DFT results

Task: estimate the B2GP-PLYP-D3(BJ)//ωB97X-D3(BJ) result for the gas-phase dissociative ionization e⁻ + Co(CO)(NO)(NCMe) → Co(CO)(NCMe)⁺ + NO + 2 e⁻ (NCMe: acetonitrile) (remark: not checked against measurements).
Answer: thermochemical reaction threshold ΔE(0 K) 6.98 eV

Q: What does B2GP-PLYP-D3(BJ)//ωB97X-D3(BJ) give for the gas-phase electron-impact dissociative ionization e + Mo(C₂H₄)(CO)₂ → Mo(CO)₂⁺ + C₂H₄ + 2e (remark: not checked against measurements)?
A: The thermochemical reaction threshold ΔE(0 K) is 9.22 eV.

Task: estimate the r²SCAN-D4//ωB97X-D3(BJ) result for the gas-phase dissociative electron attachment e⁻ + Mo(SiMe3)F5 → MoF5⁻ + SiMe3 (remark: not checked against measurements; the neutral has a lower form).
Answer: thermochemical reaction threshold ΔE(0 K) -1.36 eV

Task: estimate the ωB97M-V//ωB97X-D3(BJ) result for gas-phase negative ion formation via e⁻ + WHF₅ → WHF₄⁻ + F (remark: not checked against measurements).
Answer: thermochemical reaction threshold ΔE(0 K) 1.85 eV

Task: estimate the CCSD(T)//ωB97X-D3(BJ) result for the electron-induced heterolytic cleavage BrCN → CBr⁻ + N⁺ in the gas phase (parent molecule: cyanogen bromide) (remark: not checked against measurements).
Answer: thermochemical reaction threshold ΔE(0 K) 20.98 eV

Task: estimate the CCSD(T)//ωB97X-D3(BJ) result for the gas-phase dissociative ionization e⁻ + NHiPr → (CH3)2CNH⁺ + H + 2 e⁻ (parent molecule: isopropylaminyl radical) (remark: not checked against measurements).
Answer: thermochemical reaction threshold ΔE(0 K) 10.11 eV

Q: What does PBE0-D3(BJ)//ωB97X-D3(BJ) give for the gas-phase dissociative ionization e⁻ + ZnCpMe → ZnMe + Cp⁺ + 2 e⁻ (remark: not checked against measurements)?
A: The thermochemical reaction threshold ΔE(0 K) is 11.22 eV.

Task: estimate the r²SCAN-D4//ωB97X-D3(BJ) result for the gas-phase dissociative electron attachment e⁻ + Hf(NMe2)2(NEtMe) → Hf(NMe2)(NEtMe) + NMe2⁻ (remark: not checked against measurements).
Answer: thermochemical reaction threshold ΔE(0 K) 3.65 eV